Task: estimate the PET-OMAD-S (machine-learned potential) result for tetragonal In1 N4 Sc2 Y1 [I4/mmm].
Answer: volume 12 Å³/atom

Q: What does SevenNet-l3i5 (machine-learned potential) give for tetragonal Cu1 Ge1 O2 [P4/nmm] (at a pressure of 7.5 GPa) (remark: doubtful: it relaxed to a cell whose proportions differ from the given one's by over 8%)?
A: The volume is 13 Å³/atom.